Computed values

With HSE06+BSE, we obtain for rhombohedral CdAg₂GeCl₆ in No. 146 a refractive index at 589 nm with excitons of 2.291. Calculations on monoclinic GeBiF₅ in No. 15 with HSE06+BSE yield a refractive index at 589 nm with excitons of 1.986.